Calculated properties

We ran MACE-MPA-0+D3(BJ) (machine-learned potential) on La4N2Te3 (Pnnm) and found that its G_VRH is 21.90 GPa and its aggregate Young's modulus Y (VRH) is 57.14 GPa. When ordered W0.5Mo0.5O3 (No. 99) is calculated with SCAN (remark: doubtful), the mh* (harmonic average over directions) is 1.626 m₀. When Sn3Si4C5Ge2 (No. 8) (pressurized to 1.5 GPa) is calculated with PBE, the electronic density of states near the Fermi level (within about 0.4 eV) is 0.197 states/eV per atom. We ran TPSS on ordered Ga0.5Al0.5N (No. 31) (pressurized to 2 GPa) and found that its average volume per atom is 11.0 A^3/atom. We ran r²SCAN on ordered ZnS0.75Se0.25 (No. 6) (-0.75% axial strain in the [001] direction) and found that its mh* (harmonic average over directions) is 0.436 m₀, its strain-induced change in total energy is 0.369 meV per atom and its tension-positive uniaxial stress is -0.713 GPa. We ran PW91 on BaAl2HfO6 (No. 44) and found that its average electron effective mass is 1.61 m₀. When ordered SnSe0.5Te1.5 (No. 156) is calculated with rev-vdW-DF2, the ρ is 6.322 g/cm3, the mean nearest-neighbour distance is 2.979 Å, the a is 4.078 Å, the c is 12.76 Å and the mean bond length between the Sn site and its 6 nearest neighbours is 3.075 Å. We ran rigid-ion Morse (force field) on tetragonal rutile stannic oxide (remark: without LO-TO splitting) and found that its maximum zone-center phonon frequency (no LO-TO splitting) is 857 cm⁻¹. Experiment gives it a highest zone-centre phonon of 782 cm⁻¹ (rutile, single crystal, B2g). When ordered Ge0.875Si0.125 (No. 156) is calculated with PET-MAD-S 1.6 (machine-learned potential), the average volume per atom is 22.6 A^3/atom. We ran TPSS on Ni5Si3 (No. 65) and found that its ΔHf is -0.54 eV/atom. We ran PBE on CoNiSi4 (P4/mmm) (+1.5% biaxial strain in the (001) plane, other dimensions held) and found that its electronic density of states near the Fermi level (within about 0.2 eV) is 0.211 states/eV per atom, its strain-induced change in total energy is 5.828 meV per atom and its mean in-plane stress σ∥ (positive = tensile) is 4.769 GPa. We ran SevenNet-0 (machine-learned potential) on Mg2Co3O5 (No. 119) and found that its average volume per atom is 12.3 A^3/atom. We ran PET-OMAD-S (machine-learned potential) on YSc3Sb4 (No. 166) and found that its average volume per atom is 25.5 A^3/atom. When a freestanding sheet of ordered GeS0.5Se0.5 is calculated with AM05, the mh* (harmonic average over directions) is 0.348 m₀. We ran PBEsol on Nb3V3S8 (Pm) (+2.4% biaxial strain in the (100) plane, other dimensions held) and found that its electronic density of states near the Fermi level (within about 0.4 eV) is 0.538 states/eV per atom, its strain-induced change in total energy is 13.85 meV per atom and its mean in-plane stress σ∥ (positive = tensile) is 5.145 GPa. When MnVF5 (No. 15) is calculated with PBE+U, the a is 8.867 Å, the b is 6.399 Å, the c is 7.677 Å and the conventional-cell β is 115.9 deg.